[SevenNet-0 (machine-learned potential)] Pb4HfZr3O12 (lead hafnium zirconium oxide) (space group I4mm) (remark: doubtful: the cell and its end members may not have kept one structure): mixing energy relative to PbHfO3 and PbZrO3 in the P4mm structure = 0.718 meV atom⁻¹